Simulation summary

When Ca2Y2AgAuTe6 [Amm2] ((001) plane strained biaxially by +2%) is calculated with hybrid DFT (HSE06), the computed band gap is 1.42 eV.
When Ru2GeGa [P4/mmm] is calculated with hybrid DFT (HSE06), the computed band gap is 0.00 eV.
We ran DFT (r2SCAN) on CdCN2 [R-3m] (+1.5% shear deformation between [0001] and [11-20]) and found that its computed band gap is 2.77 eV.
We ran hybrid DFT (HSE06) on Ba3CaSe4 [Cmmm] and found that its computed band gap is 2.76 eV.
We ran MS-PBEl on Hf5Hg [P4/mmm] and found that its computed band gap is 0.00 eV.
When GeSiC3 [R-3m] is calculated with hybrid DFT (HSE06), the computed band gap is 0.76 eV.
When CuBiOTe [P4/nmm] (uniaxially strained by +1.5% along [100]) is calculated with WC, the computed band gap is 0.00 eV. Experimentally, unstrained CuBiOTe (P4/nmm) has a band gap of 0.4 eV (approximate value).
When HfTa4NbC6 [P3m1] is calculated with hybrid DFT (HSE06), the computed band gap is 0.00 eV.
When SrGe2Cl6 [C2/m] is calculated with hybrid DFT (HSE06), the computed band gap is 3.82 eV.
We ran hybrid DFT (HSE06) on MgCd2S3 [P-3m1] ((0001) plane strained biaxially by -0.5%) and found that its computed band gap is 1.89 eV.
When ordered Ba0.5Sr2.5SiO5 [Fmm2] (ε_biax = -3.6% in the (001) plane, all other strains zero) is calculated with hybrid DFT (HSE06), the computed band gap is 5.40 eV.
We ran HSEsol+SOC on Hf2ZrRh [P4/mmm] (uniaxially strained by -1.6% along [110]) and found that its computed band gap is 0.00 eV.
We ran r2SCAN+SOC on Lu2NSeF [C2/m] and found that its computed band gap is 2.33 eV.
When W8Hg [I4/mmm] (ε = +3.6% along [001], all other strain components zero) is calculated with HISS, the computed band gap is 0.00 eV.
When CaCuAl [P4/nmm] (with the lattice vectors of CaPtAl) is calculated with DFT (r2SCAN), the computed band gap is 0.00 eV.
We ran DFT (r2SCAN) on wolframite-type ScTaO4 [P2/c] (+2% uniaxial strain along [100]) and found that its computed band gap is 4.62 eV.